Calculated properties

When polar orthorhombic (Pca21) HfO2 with Pb on 6.25% of the cation sites and compensating vacancies on 3.12% of the O sites (stress-free, one quasi-random Hf30Pb2O62 cell, uniform polarization reversal through the tetragonal structure) is calculated with r2SCAN+rVV10 (remark: the tetragonal structure is distorted), the mean displacement of the anion sublattice relative to the cation sublattice is 0.464 Å and the average dynamical charge per anion along the switching path is -2.00 e.

When polar orthorhombic HfO2 (space group 29) with a cation-site Ce fraction of 6.25% ((111) epitaxial film, biaxial strain of +1%, alloy modelled by one Hf30Ce2O64 SQS, spatially uniform switching by oxygen transit through the metal planes, via Pbcm) is calculated with r2SCAN+rVV10, the mean displacement of the anion sublattice relative to the cation sublattice is 0.732 Å and the average dynamical charge per anion along the switching path is -2.05 e.

When wurtzite AlN with Mg on 16.7% of the cation sites and Ta on 8.33% of the cation sites ((0001) film at +2% biaxial strain, one quasi-random Al36Mg8Ta4N48 cell, uniform polarization reversal through the layered hexagonal structure) is calculated with r2SCAN+rVV10, the mean displacement of the anion sublattice relative to the cation sublattice is 1.064 Å and the average dynamical charge per anion along the switching path is -3.08 e.

We ran r2SCAN+rVV10 on wurtzite AlN co-doped with Mg (16.7% of cation sites) and Zr (16.7% of cation sites) (zero stress, single Al32Mg8Zr8N48 SQS, homogeneous polarization switching via the nonpolar h-BN-like phase) and found that its mean displacement of the anion sublattice relative to the cation sublattice is 1.100 Å and its average dynamical charge per anion along the switching path is -2.99 e.